## TiNi5 (P63/mmc, no. 194)
r²SCAN results
cell volume per atom: 11 Å³/atom

## K3SbBr6 (Fm-3m, no. 225)
revTPSS results
cell volume per atom: 41 Å³/atom